Simulation summary

PBEsol on HSE06 geometries run on monoclinic HfO2 in P21/c, Si on Hf's site next to Si on Hf's site, charge -1, spin 1/2, about C1 symmetry, nucleus: Si with 3 O at 1.67 to 1.70 Å, part of the defect and with the most spin (remark: this charge is never the stable one) finished: atomic spin population (Voronoi partitioning) = 0.562 electrons
DFT-PBEsol run on low-cristobalite SiO2(101) (single-silanol coverage: 4.9 nm⁻²), band of the C-H stretch of CH3 bonded to N (the lower in wavenumber of 2 such; one mode per cell) at the reacting site after the step La-O-H* + Hf(NMe2)4 → La-O-Hf(NMe2)3* + HNMe2 (earlier: LaCp3 binds at O-H and loses Cp as CpH, then H2O replaces the grafted group's Cp with OH, releasing CpH (twice)), cell area 1.6 nm² (remark: such values missed their lab check in r2SCAN+rVV10; another conformer than in r2SCAN+rVV10; other bonds also changed, which the equation doesn't show; the product may have lower forms) finished: harmonic frequency ω = 2835 cm-1
transition-state theory on RPBE//r2SCAN+rVV10 run on W(110) with a half-monolayer (2×1) array of O adatoms in 3-fold hollow positions, reaction NH3 → NH2* + H* (dissociative adsorption), 1.13 nm² surface cell (remark: r2SCAN+rVV10 missed its lab check on barriers) finished: log k (base 10, s⁻¹) referenced to the adsorbed state, T = 400 °C = 4.7
r2SCAN with HSE06 band edges run on gallium aluminum phosphide Ga3AlP4 in P-43m, no. 215, lanthanum replacing gallium, chemically ordered alloy (remark: not converged with the cell's size; less sure for a partly filled d or f shell; a charge may not be stable) finished: (+/0) donor level above the valence band = 0.04 eV, (+/0) donor level below the conduction band = 2.24 eV